DFT results

## product complex of the gas-phase protolysis ScCp2Cl + HCl → ScCpCl2 + CpH, spin multiplicity 1
ωB97X-D3(BJ) results
H-C distance (bond that the reaction forms): 1.10 Å
H-C Mayer bond order (bond that the reaction forms): 0.90

## transition state of the gas-phase protolysis Ru(C2H5)Cp(CO)2 + CH3OH → Ru(CH3O)Cp(CO)2 + C2H6, spin multiplicity 1, reaction step 1/2
ωB97X-D3(BJ) results
H-C distance (bond that the reaction forms): 1.44 Å
H-C Mayer bond order (bond that the reaction forms): 0.38